Computed values

methylated a-SiO2 (SiOCH model) with 2.8 Si-CH3 and 1.4 OH per nm², reaction O-H* + Hf(MeCp)2Me(OMe) → O-Hf(MeCp)2Me* + MeOH (Hf(MeCp)2Me(OMe) = methoxo(methyl)bis(methylcyclopentadienyl)hafnium), simulation cell cross-section 1.45 nm²
functional: r2SCAN+rVV10
remark: not checked against measurements; one patch of a glass that a learned potential made; the slab may have a lower form
ΔE_rxn (separated reactants → adsorbed products): -0.72 eV
overall reaction energy, separated reactants to separated products: -0.53 eV
reaction energy including product desorption, relative to the separated reactants, with the surface annealed: -0.81 eV
reaction energy for desorption of the gaseous product: 0.19 eV

amorphous InGaZnO4 of low density (4.75 g/cm³), O atom (bonded to 2 In and 2 Ga; 3.13 Å from the defect) at an O vacancy holding two H (charge 0; as two H on metals; the missing O was bonded to 1 In, 1 Ga and 1 Zn; nearest metals Ga at 2.0 Å, Zn at 2.2 Å, In at 2.2 Å, Ga at 3.0 Å and Zn at 3.7 Å)
functional: HSE06 on r2SCAN geometries
remark: such values missed their lab check; a learned potential made the glass
NQCC C_Q for ¹⁷O: 4.01 MHz

Ru(0001) with 8.9 F/nm² on the terrace, etch step *RuOF2 + *F → RuOF3(g) (the Ru is an adatom, and takes F from the terrace), 1.01 nm^2 surface supercell
functional: RPBE//r2SCAN+rVV10
remark: not checked against measurements
reaction energy to the adsorbed products, before desorption: -0.13 eV

gas-phase reaction MoO2(OEt)2 → MoO2(OEt) + OEt
functional: r2SCAN-D4//PBE0-D3(BJ)
remark: not checked against measurements
reaction enthalpy for bond cleavage at 298 K: 400.7 kJ/mol